We ran r2SCAN on orthorhombic FeCoNi6 in Cmcm (+1% biaxial strain in the (010) plane, other dimensions held) and found that its net magnetization is 1.18 Bohr magnetons per atom.
We ran PBEsol on cubic MnCo in Pm-3m (+4.5% uniaxial strain along [001]) and found that its net magnetization is 2.00 Bohr magnetons per atom.
When trigonal V3Mn5Co3Zn in P3m1 is calculated with r2SCAN (remark: doubtful: the cells may be in different spin or electronic states, so their differences needn't come from the stated change), the net magnetization is 0.36 Bohr magnetons per atom.
We ran r2SCAN on tetragonal Fe5Pt4Ni in P4/mmm (+1.5% uniaxial strain along [001], other dimensions held) and found that its net magnetization is 1.78 Bohr magnetons per atom.